DFT results

DFT-r2SCAN run on Y3Al on amorphous SiO2 (remark: a learned potential made the glass) finished: eWF = 3.489 eV, work function of the metal surface exposed by separating the interface = 2.901 eV
r²SCAN+rVV10 with HSE06 band edges run on defect chalcopyrite ZnAl2Se4(100)/cubic Cs2TeBr6(100) finished: valence-band offset (ZnAl2Se4 minus Cs2TeBr6) = -1.74 eV, conduction-band offset (ZnAl2Se4 minus Cs2TeBr6) = -0.95 eV
r²SCAN with HSE06 band edges run on SiGe(110) contacted by AuSn (remark: this method failed its lab check) finished: Schottky barrier height for electrons = 0.82 eV, Schottky barrier height for holes = 0.22 eV
r²SCAN+rVV10 run on rhombohedral NaScO2(10-14) grown on tetragonal Ba2ZnN2(001) finished: ideal work of separation (W_sep) = 0.72 J m-2, d_min (film–substrate) = 2.14 Å, interfacial dipole = 1.54 eV
DFT-r2SCAN run on Al2O3 covered by CoW (remark: a learned potential made the glass) finished: work function of the metal surface exposed by separating the interface = 4.370 eV, work of separation with slabs frozen at the interface geometry = 2.350 J m-2
r²SCAN+rVV10 with HSE06 band edges run on rhombohedral AlF3(10-14)/rhombohedral SrCN2(01-12) finished: valence-band offset (AlF3 minus SrCN2) = -5.37 eV, conduction-band offset (AlF3 minus SrCN2) = 0.97 eV
r²SCAN+rVV10 with HSE06 band edges run on ZnO(10−10) (wurtzite structure)–Mo(110) interface finished: Schottky barrier height for electrons = -0.12 eV
r²SCAN+rVV10 run on monoclinic NbTe2(10-1) grown on cubic Cu3VS4(100) finished: d_min (film–substrate) = 2.47 Å
r²SCAN+rVV10 with HSE06 band edges run on orthorhombic MoO3(100)/tetragonal HgCdTe2(100) [zincblende (110)] finished: valence-band offset (MoO3 minus HgCdTe2) = -3.35 eV, conduction-band offset (MoO3 minus HgCdTe2) = -0.58 eV
r²SCAN+rVV10 with HSE06 band edges run on Fm-3m Au(111) on Pnma Sr2Sn(100) (remark: this method failed a lab check: a barrier's change between two metals on one substrate) finished: Schottky barrier height for electrons = 0.51 eV, Schottky barrier height for holes = 0.02 eV
DFT-r2SCAN run on InAlP2(110) contacted by Sc5Si3 finished: γ_int = -0.42 J m-2
r²SCAN+rVV10 with HSE06 band edges run on cubic Si(111)/orthorhombic ScAlN2(010) [wurtzite (10-10)] finished: valence-band offset (Si minus ScAlN2) = 2.13 eV, conduction-band offset (Si minus ScAlN2) = -0.97 eV